Within a mean-field microkinetic model on optB88-vdW//rev-vdW-DF2 (worse than guessing on published processes), Ir thermal ALD (CpIr(C2H4)2/purge/O₂/purge) on Ir(211) (doses: 10 Pa for 2 s then 100 Pa for 10 s, with 5 s purges) (remark: this model missed its lab check; every site acts as a step edge in the model; the precursor already loosens a ligand as it lands; the model has no sink for the precursor's carbon, so any that stays limits growth; self-limited growth) is found to have a net growth per cycle (GPC) of Ir at 300 °C of 11 atoms/nm².